Computed values

Q: What does HSE06 give for orthorhombic potassium metatitanate (space group Cmcm, No. 63)?
A: The theoretical least direct gap is 5.18 eV.

Task: estimate the r²SCAN result for Cu16SiB16S31 (space group P2).
Answer: volume 14 Å³/atom